DFT results

r2SCAN gives hexagonal titanium molybdenum aluminum carbide Ti₂MoAlC₂ in No. 186 (biaxial ε_∥ = -3%, (112̄0) plane) a DOS near E_F (about ±0.4 eV) of 0.323 states/eV per atom, an E_strain of 31.48 meV per atom and a mean in-plane stress σ_∥ (positive = tensile) of -13.99 GPa. PBE gives orthorhombic intermetallic SrCaNi₅Zn₅ in No. 35 (uniaxial strain ∥ [100]: +3%) a DOS near E_F (about ±0.4 eV) of 0.593 states/eV per atom, an E_strain of 3.839 meV per atom and a σ (uniaxial, tension positive) of 2.639 GPa. PBEsol predicts that Mo2C in Pbcn (+3% biaxial strain in the (001) plane) has a DOS near E_F (about ±0.4 eV) of 0.607 states/eV per atom, an E_strain of 34.25 meV per atom and a mean in-plane stress σ_∥ (positive = tensile) of 14.75 GPa. AM05 predicts that NbWHf2O8 in Pm has a DOS near E_F (about ±0.4 eV) of 0.372 states/eV per atom. LDA gives NaMnVF6 in P42nm (-0.5% biaxial strain in the (001) plane) a DOS near E_F (about ±0.4 eV) of 0.457 states/eV per atom, a spin polarization near the Fermi level of 100 % and a maximum site-projected spin moment of 4.089 μB. LDA predicts that tetragonal barium zirconium lead oxide Ba₃ZrPb₂O₉ in No. 123 (remark: doubtful) has a DOS near E_F (about ±0.4 eV) of 0.080 states/eV per atom. PW91 gives Nb6WC2N5 in P3m1 (+1% biaxial strain in the (0001) plane) a DOS near E_F (about ±0.4 eV) of 0.300 states/eV per atom. WC predicts that trigonal Ga₃Al₃N₃As₂P in No. 157 (biaxial ε_∥ = -2.4%, (0001) plane) has a DOS near E_F (about ±0.4 eV) of 0.140 states/eV per atom.